Computed values

pair of neutral Ga and Pb atoms in vacuum, most stable electronic state found, E = 0 for the dissociated atoms; scalar-relativistic PBE0 (remark: not checked against measurements); interatomic potential energy U(r) at r = 0.35 Å: 8808.2 eV; interatomic potential energy U(r) at r = 0.4 Å: 6068.9 eV; interatomic potential energy U(r) at r = 0.45 Å: 4295.8 eV; interatomic potential energy U(r) at r = 0.5 Å: 3072.9 eV; interatomic potential energy U(r) at r = 0.6 Å: 1622.9 eV; interatomic potential energy U(r) at r = 0.7 Å: 921.2 eV